Simulation summary

compound & space group & system & theory & result \\
\hline
TeO$_3$ & C2/m, monoclinic & - & r2SCAN+rVV10 & exfoliation energy per unit area 16.6 meV/Å²; per-atom exfoliation energy 48 meV per atom; ionization potential of the 2D sheet 9.63 eV \\
wurtzite ZnO & P6$_3$mc, hexagonal & interstitial carbon (C$_{i}$) diffusion, q=+4 & r²SCAN & migration energy in the (0 0 1) plane 1.48 eV; upper limit of the migration energy for three-dimensional diffusion 1.62 eV \\